{"formula": "the gas-phase dissociation HOF⁻ (in loosely held pieces) → OF + H⁻", "xc": "ωB97M-V//ωB97X-D3(BJ)", "remark": "not checked against measurements", "ΔE of dissociation at 0 K [eV]": 6.14}
{"formula": "(0001)-oriented α-quartz SiO2 taken from a bare surface of siloxane bridges to a loading of 1.4 adsorbed HCl per nm²", "case": "reaction HCl(g) → HCl(surface, split or whole), A = 1.44 nm² per surface cell", "xc": "r2SCAN+rVV10", "remark": "not checked against measurements; a rebuilt layer, which a real surface needn't reach", "mean ΔE_rxn from zero up to this coverage [eV]": -0.84, "mean ΔE_rxn from 0.7 nm⁻² up to this coverage [eV]": -0.83}